We ran PBE+D3(BJ) on BeBr2 (space group Ibam) (-1.5% uniaxial strain along [001]) and found that its longest Br–neighbour distance in the first coordination sphere is 2.185 angstrom and its mean lateral strain ε_lat is 0.346 %.
We ran r²SCAN+D3(BJ) on Cd₃Br₄Cl₂ (space group #2) (-3.6% (100) biaxial strain) and found that its longest Br–neighbour distance in the first coordination sphere is 2.758 angstrom and its strain along the (100) plane normal is 3.179 %.
We ran PBE+D3(BJ) on TiF₂Br₂ (space group #65) (+2% (010) biaxial strain) and found that its longest Br–neighbour distance in the first coordination sphere is 2.398 angstrom and its strain along the (010) plane normal is -0.467 %.
We ran rVV10 on CrBr₂ (chromous bromide) (space group #12) (P = 3 GPa) (remark: not the ground state) and found that its longest Br–neighbour distance in the first coordination sphere is 2.539 angstrom and its ΔV/V0 is -10.07 %.